Cu<sub>6</sub>InSn(11-20) surface in P-6m2, 10.9 Å film
functional: DFT-PBEsol
work function Φ: 4.35 eV

ordered In<sub>0.6</sub>Ga<sub>0.4</sub>As<sub>0.4</sub>Sb<sub>0.6</sub>(100) surface in I-4m2, 6.6 Å film
functional: r2SCAN+rVV10
remark: doubtful
work function Φ: 4.62 eV

γ′-TaCo<sub>3</sub>(311) surface, 6.5 Å film
functional: DFT-r2SCAN
work function Φ: 4.35 eV

Mn2ZnC, (11-20) film, about 8 Å thick (on the ordered crystal's own axes), with Cr for the outermost Mn
functional: DFT-PBEsol
work function Φ: 4.32 eV

CaAs2 in Pnma, (001) surface, 15.5 Å film
functional: DFT-r2SCAN
work function Φ: 3.47 eV

Nb<sub>2</sub>Mo<sub>3</sub>(110) surface in P4/mmm, 6.7 Å film
functional: DFT-HSE06
work function Φ: 4.67 eV

ZrAgAl in Cmcm, (001) surface, 10.8 Å film
functional: DFT-HSE06
work function Φ: 3.84 eV

Ti5NbCo4 in P4/mmm, (110) surface, 6.3 Å film
functional: BEEF-vdW
work function Φ: 4.25 eV

NbMo<sub>2</sub>Al<sub>8</sub>, slab cut parallel to the (100) plane, about 14 Å thick (on the ordered crystal's own axes)
functional: rev-vdW-DF2
work function Φ: 4.19 eV

ZnAl<sub>3</sub>(110) surface in P4/mmm, 4.0 Å film
functional: HISS
work function Φ: 4.40 eV

ordered Hf<sub>0.5</sub>Zr<sub>1.5</sub>N(010) surface in Amm2, 15.2 Å film
functional: rev-vdW-DF2
work function Φ: 3.55 eV

Hg<sub>2</sub>NbF<sub>6</sub>(10-10) surface in P-31m, 17.3 Å film
functional: r2SCAN+D3(BJ)-ATM
remark: doubtful
work function Φ: 6.38 eV

La<sub>3</sub>Au<sub>2</sub>As<sub>4</sub>(110) surface in C2/m, 7.9 Å film
functional: DFT-HSE06
work function Φ: 3.96 eV

fluorite-type TiH<sub>2</sub>(111) surface, 15.2 Å film
functional: DFT-r2SCAN
work function Φ: 4.07 eV

Mg<sub>2</sub>Au<sub>3</sub>Bi(101) surface in P4/mmm, 9.5 Å film
functional: DFT-r2SCAN
work function Φ: 3.94 eV

WFr2Br6 in Fm-3m, (111) surface, 12.3 Å slab
functional: BEEF-vdW
work function Φ: 4.23 eV